scalar-relativistic r2SCAN run on an isolated pair of neutral Co atoms, lowest electronic state found, spin-unrestricted finished: expectation value of the S² operator with the atoms 1.2 Å apart = 2.04, expectation value of the S² operator with the atoms 1.3 Å apart = 2.01, expectation value of the S² operator with the atoms 1.4 Å apart = 6.03, expectation value of the S² operator with the atoms 1.5 Å apart = 6.04, expectation value of the S² operator with the atoms 1.6 Å apart = 6.06, expectation value of the S² operator with the atoms 1.8 Å apart = 12.1
scalar-relativistic r2SCAN run on free pair of neutral xenon and lutetium atoms, lowest electronic state found, unrestricted calculation finished: expectation value of the S² operator with the atoms 1.5 Å apart = 3.76, expectation value of the S² operator with the atoms 1.6 Å apart = 0.76, expectation value of the S² operator with the atoms 1.8 Å apart = 0.77, expectation value of the S² operator with the atoms 2 Å apart = 0.80, expectation value of the S² operator with the atoms 2.2 Å apart = 0.99, expectation value of the S² operator with the atoms 2.4 Å apart = 0.96
scalar-relativistic r2SCAN run on an isolated pair of neutral Si and Y atoms, lowest electronic state found, spin-unrestricted finished: expectation value of the S² operator with the atoms 0.5 Å apart = 3.76, expectation value of the S² operator with the atoms 0.6 Å apart = 0.76, expectation value of the S² operator with the atoms 0.7 Å apart = 0.76, expectation value of the S² operator with the atoms 0.8 Å apart = 3.77, expectation value of the S² operator with the atoms 0.9 Å apart = 3.78, expectation value of the S² operator with the atoms 1 Å apart = 0.76
scalar-relativistic r2SCAN run on free pair of neutral carbon and chromium atoms, lowest electronic state found, unrestricted calculation finished: expectation value of the S² operator with the atoms 0.35 Å apart = 0.00, expectation value of the S² operator with the atoms 0.4 Å apart = 0.00, expectation value of the S² operator with the atoms 0.45 Å apart = 0.00, expectation value of the S² operator with the atoms 0.5 Å apart = 2.00, expectation value of the S² operator with the atoms 0.6 Å apart = 2.00, expectation value of the S² operator with the atoms 0.7 Å apart = 6.00